Simulation summary

Calculations on NaLi3N12 in C2/m with r2SCAN yield a theoretical density of 1.938 g/cm3, an average nearest-neighbor distance of 1.446 Å, an a-axis lattice constant of 9.830 Å, a b lattice parameter of 6.720 Å, a unit cell dimension c of 6.487 Å and a lattice angle β of the conventional cell of 122.1 deg.

Calculations on PdNiPt2Ge2 in #115 with r2SCAN yield a theoretical density of 13.33 g/cm3, an average nearest-neighbor distance of 2.432 Å, a mean Ni–neighbor distance (12 nearest neighbors) of 2.681 Å and a mean Pd–neighbor distance (12 nearest neighbors) of 2.681 Å.

Calculations on Mn3V9Si4 in Pm-3m with PBEsol yield a theoretical density of 6.317 g/cm3, an average nearest-neighbor distance of 2.492 Å, an a-axis lattice constant of 5.783 Å, a mean Mn–neighbor distance (8 nearest neighbors) of 2.496 Å and a mean V–neighbor distance (8 nearest neighbors) of 2.507 Å.

Calculations on KHg4As3 in P4/mmm with PBEsol yield a theoretical density of 8.806 g/cm3, an average nearest-neighbor distance of 2.820 Å, an a-axis lattice constant of 5.152 Å, a unit cell dimension c of 7.574 Å and a mean As–neighbor distance (5 nearest neighbors) of 2.809 Å.

With r2SCAN, we obtain for TaTl2Cl6 in #164 a theoretical density of 5.455 g/cm3, an average nearest-neighbor distance of 2.608 Å, an a-axis lattice constant of 6.969 Å, a unit cell dimension c of 5.809 Å and a mean Tl–neighbor distance (12 nearest neighbors) of 3.519 Å.

Calculations on SiGe3S4 in C2 with HSE06+D3 yield a theoretical density of 2.966 g/cm3, an average nearest-neighbor distance of 2.193 Å, an a-axis lattice constant of 5.307 Å, a b lattice parameter of 15.14 Å, a unit cell dimension c of 5.307 Å and a lattice angle β of the conventional cell of 100.7 deg.

With PBEsol, we obtain for In8HgCdSb8Se2 in #8 a theoretical density of 5.844 g/cm3, an average nearest-neighbor distance of 2.756 Å, an a-axis lattice constant of 37.07 Å, a lattice angle β of the conventional cell of 94.50 deg, a mean Cd–neighbor distance (4 nearest neighbors) of 2.756 Å and a mean Hg–neighbor distance (4 nearest neighbors) of 2.795 Å.

With r2SCAN, we obtain for Ru3OsTi2Si2 in #224 a theoretical density of 10.03 g/cm3, an average nearest-neighbor distance of 2.589 Å, an a-axis lattice constant of 5.978 Å, a mean Ru–neighbor distance (8 nearest neighbors) of 2.589 Å and a mean Os–neighbor distance (8 nearest neighbors) of 2.589 Å.

Calculations on Ca2Hg2Zn3S7 in Cm with HSE06 yield a theoretical density of 4.375 g/cm3, an average nearest-neighbor distance of 2.428 Å, an a-axis lattice constant of 29.82 Å, a b lattice parameter of 4.084 Å, a unit cell dimension c of 5.729 Å and a lattice angle β of the conventional cell of 101.1 deg.

Calculations on Ga2CaAsPO7 in #146 with HSE06 yield a theoretical density of 3.640 g/cm3, an average nearest-neighbor distance of 1.777 Å, an a-axis lattice constant of 5.119 Å, a unit cell dimension c of 23.96 Å, a mean As–neighbor distance (3 nearest neighbors) of 1.788 Å and a mean P–neighbor distance (3 nearest neighbors) of 1.629 Å.

With r2SCAN+rVV10, we obtain for PtNi2Te3Se2S in P1 a theoretical density of 7.956 g/cm3, an average nearest-neighbor distance of 2.437 Å, an a-axis lattice constant of 6.282 Å, a b lattice parameter of 6.314 Å, a unit cell dimension c of 6.317 Å and a mean Se–neighbor distance (3 nearest neighbors) of 2.494 Å.

Calculations on Bi3Sc9CN2 in #164 with r2SCAN yield a theoretical density of 6.459 g/cm3, an average nearest-neighbor distance of 2.440 Å, an a-axis lattice constant of 6.381 Å, a unit cell dimension c of 7.813 Å, a mean N–neighbor distance (6 nearest neighbors) of 2.250 Å and a mean C–neighbor distance (6 nearest neighbors) of 2.267 Å.

Calculations on TiLi2TeO6 in #146 with HSE06 yield a theoretical density of 4.427 g/cm3, an average nearest-neighbor distance of 1.931 Å, an a-axis lattice constant of 5.095 Å, a unit cell dimension c of 14.28 Å and a mean Li–neighbor distance (6 nearest neighbors) of 2.217 Å.

With PBEsol, we obtain for MgZn3Se2S2 in Cmm2 a theoretical density of 4.250 g/cm3, an average nearest-neighbor distance of 2.380 Å, an a-axis lattice constant of 7.852 Å, a b lattice parameter of 7.910 Å, a unit cell dimension c of 5.568 Å and a mean S–neighbor distance (4 nearest neighbors) of 2.370 Å.

With r2SCAN, we obtain for Ag4Si2TeSe5 in #8 a theoretical density of 5.439 g/cm3, an average nearest-neighbor distance of 2.416 Å, an a-axis lattice constant of 7.478 Å, a b lattice parameter of 12.22 Å, a unit cell dimension c of 7.474 Å and a lattice angle β of the conventional cell of 115.4 deg.

Calculations on Ga2Al4FeY2 in #139 with PBEsol yield a theoretical density of 5.019 g/cm3, an average nearest-neighbor distance of 2.517 Å, an a-axis lattice constant of 6.070 Å, a unit cell dimension c of 8.640 Å, a mean Ga–neighbor distance (5 nearest neighbors) of 2.664 Å and a mean Al–neighbor distance (5 nearest neighbors) of 2.659 Å.

With rev-vdW-DF2, we obtain for As9SeS5 in #8 a theoretical density of 4.870 g/cm3, an average nearest-neighbor distance of 2.504 Å, an a-axis lattice constant of 6.387 Å, a b lattice parameter of 11.08 Å, a unit cell dimension c of 9.202 Å and a lattice angle β of the conventional cell of 107.0 deg.

Calculations on AlIn5As4P2 in #1 with HSE06 yield a theoretical density of 5.037 g/cm3, an average nearest-neighbor distance of 2.513 Å, an a-axis lattice constant of 7.274 Å, a b lattice parameter of 7.285 Å, a unit cell dimension c of 8.084 Å and a mean As–neighbor distance (4 nearest neighbors) of 2.603 Å.

Calculations on In2Sc4Lu3YN10 in #5 with HSE06 yield a theoretical density of 7.681 g/cm3, an average nearest-neighbor distance of 2.281 Å, an a-axis lattice constant of 5.667 Å, a b lattice parameter of 16.52 Å, a unit cell dimension c of 5.695 Å and a lattice angle β of the conventional cell of 109.4 deg.

With HSE06, we obtain for GaAl3InBP6 in #8 a theoretical density of 3.255 g/cm3, an average nearest-neighbor distance of 2.246 Å, an a-axis lattice constant of 19.86 Å, a b lattice parameter of 3.797 Å, a unit cell dimension c of 6.626 Å and a lattice angle β of the conventional cell of 109.3 deg.

With r2SCAN, we obtain for FeTiZr3Hf2Se2 in #8 a theoretical density of 8.865 g/cm3, an average nearest-neighbor distance of 2.681 Å, an a-axis lattice constant of 7.464 Å, a b lattice parameter of 12.90 Å, a unit cell dimension c of 6.943 Å and a lattice angle β of the conventional cell of 90.04 deg.

With r2SCAN, we obtain for Pt12VNbTi2 in #139 a theoretical density of 17.58 g/cm3, an average nearest-neighbor distance of 2.753 Å, an a-axis lattice constant of 5.561 Å, a unit cell dimension c of 15.77 Å, a mean V–neighbor distance (12 nearest neighbors) of 2.792 Å and a mean Nb–neighbor distance (12 nearest neighbors) of 2.787 Å.

Calculations on Fe2Ir3RhPt3 in Cm with PBEsol (remark: not the ground state) yield a theoretical density of 18.43 g/cm3, an average nearest-neighbor distance of 2.642 Å, an a-axis lattice constant of 8.450 Å, a b lattice parameter of 3.831 Å, a unit cell dimension c of 8.053 Å and a lattice angle β of the conventional cell of 107.9 deg.

Calculations on Pb4STe2Se in #139 with HSE06 yield a theoretical density of 7.894 g/cm3, an average nearest-neighbor distance of 3.048 Å, an a-axis lattice constant of 6.333 Å, a unit cell dimension c of 25.07 Å, a mean Te–neighbor distance (6 nearest neighbors) of 3.195 Å and a mean Se–neighbor distance (6 nearest neighbors) of 3.135 Å.

Calculations on Ni6MgAs2P2 in #38 with r2SCAN yield a theoretical density of 7.103 g/cm3, an average nearest-neighbor distance of 2.310 Å, an a-axis lattice constant of 3.484 Å, a b lattice parameter of 6.680 Å, a unit cell dimension c of 11.82 Å and a mean As–neighbor distance (6 nearest neighbors) of 2.402 Å.

When BaO2 (tetragonal, I4/mmm) is measured, the density is 5.43 g/cm³. Calculations on BaO2 in Pnma with PBEsol yield a theoretical density of 4.739 g/cm3, an average nearest-neighbor distance of 1.856 Å, an a-axis lattice constant of 7.608 Å, a b lattice parameter of 5.161 Å, a unit cell dimension c of 6.044 Å and a mean Ba–neighbor distance (8 nearest neighbors) of 2.670 Å.

With r2SCAN, we obtain for Cu4Rh2Al9 in R3 a theoretical density of 5.233 g/cm3, an average nearest-neighbor distance of 2.470 Å, an a-axis lattice constant of 7.187 Å, a unit cell dimension c of 14.96 Å, a mean Cu–neighbor distance (11 nearest neighbors) of 2.624 Å and a mean Rh–neighbor distance (11 nearest neighbors) of 2.605 Å.

With r2SCAN, we obtain for Zr6CN3 in #5 a theoretical density of 6.683 g/cm3, an average nearest-neighbor distance of 2.260 Å, an a-axis lattice constant of 5.629 Å, a b lattice parameter of 9.938 Å, a unit cell dimension c of 5.628 Å and a lattice angle β of the conventional cell of 108.3 deg.

Calculations on W13Nb3 in #38 with r2SCAN yield a theoretical density of 17.02 g/cm3, an average nearest-neighbor distance of 2.752 Å, an a-axis lattice constant of 6.382 Å, a b lattice parameter of 9.033 Å, a unit cell dimension c of 9.033 Å and a mean Nb–neighbor distance (8 nearest neighbors) of 2.778 Å.

With PBEsol, we obtain for SnGe3STeSe2 in Pm a theoretical density of 5.803 g/cm3, an average nearest-neighbor distance of 2.654 Å, an a-axis lattice constant of 4.087 Å, a b lattice parameter of 7.980 Å, a unit cell dimension c of 5.740 Å and a lattice angle β of the conventional cell of 90.93 deg.

Calculations on Al6Pt3Pd5La2 in #6 with r2SCAN yield a theoretical density of 9.131 g/cm3, an average nearest-neighbor distance of 2.621 Å, an a-axis lattice constant of 7.406 Å, a b lattice parameter of 4.277 Å, a unit cell dimension c of 9.269 Å and a lattice angle β of the conventional cell of 105.4 deg.

Experiment gives GaAgSe2 (I-42d) a density of 5.71 g/cm³ (single crystal) and a = 5.988, c = 10.884 Å. Calculations on chalcopyrite GaAgSe2 with HSE06 yield a theoretical density of 5.554 g/cm3, an average nearest-neighbor distance of 2.484 Å, an a-axis lattice constant of 6.021 Å, a unit cell dimension c of 11.07 Å and a mean Ag–neighbor distance (4 nearest neighbors) of 2.664 Å.